Calculated properties

| formula | space group | system | method | remark | result |
|---|---|---|---|---|---|
| β-Ga2O3 | C2/m | Y on Ga's site, charge 0, on the Ga site with 6 O at 1.94 to 2.07 Å, atom: O with 2 Ga at 1.82 Å and 1 Y at 2.14 Å, 2.1 Å from the defect | r²SCAN ΔSCF | such values missed their lab check | core-level O 1s binding-energy shift (relative to the same site in the perfect crystal) -0.30 eV; core-level O 1s binding-energy shift (relative to the mean over O's sites in the perfect crystal) -0.18 eV; initial-state part of the O 1s shift (relative to the same site in the perfect crystal) -0.40 eV; final-state (screening) part of the O 1s shift (relative to the same site in the perfect crystal) 0.10 eV |
| non-crystalline HfO₂ layer over a non-crystalline SiO₂ underlayer | - | O atom (bonded to 3 Hf at 2.05 to 2.29 Å; 2.8 Å from the defect's centre; 1.7 Å into the amorphous HfO2 from the interface) at Ti on Hf's site (charge -3; spin moment 1 μB; at the interface) in a stack | r²SCAN ΔSCF on HSE06 geometries | atoms' shifts narrowly missed their lab check; one small model of the interface; the mean of any spin-split line; includes a wider rearrangement of the stack; atoms move off their sites | core-level O 1s binding-energy shift (relative to the same atom without the defect) -2.02 eV |
| SiO₂ on (110)-oriented Si | - | O atom (bonded to 2 Si at 1.63 to 1.64 Å with an angle of 144°; 3.3 Å from the defect's centre; 0.9 Å into the amorphous SiO2 from the interface) at a Si dangling bond (backed by three Si, a centre of the Pb family) (charge +1; 1.0 Å into the Si from the interface) in a stack | HSE06 ΔSCF | atoms' shifts narrowly missed their lab check; one small model of the interface | core-level O 1s binding-energy shift (relative to the mean line inside the amorphous SiO2 without the defect) -0.40 eV |
| IGZO (InGaZnO₄) | P2/m, no. 10 | defect pair of substitutional Mg on the Zn site and a H interstitial defect, Ga and Zn ordered in rows, charge +1, atom: O with 1 H at 0.97 Å, 1 Ga at 1.95 Å, 1 Mg at 2.02 Å and 1 Zn at 2.10 Å, 1.0 Å from the defect | PBEsol ΔSCF on r²SCAN geometries | such values missed their lab check | core-level O 1s binding-energy shift (relative to the same site in the perfect crystal) 2.17 eV; core-level O 1s binding-energy shift (relative to the mean over O's sites in the perfect crystal) 2.26 eV |